Compound & System & Method & Remark & Quadrupole coupling C_Q of ²H [MHz] & Field-gradient asymmetry η \\
\hline
InGaZnO4 in the amorphous state & H atom (of a hydroxyl; nearest O at 0.991 and 1.83 Å; its O has In at 2.15 Å (which has 6 O), In at 2.25 Å (6 O), In at 2.51 Å (6 O)) at interstitial H (charge +1; as a hydroxyl; nearest metals In at 2.5 Å, In at 2.7 Å, Ga at 2.7 Å, Ga at 2.9 Å and In at 3.1 Å) & HSE06 on r2SCAN geometries & such values missed their lab check, which had only other elements; a learned potential made the glass & 0.220 & 0.06 \\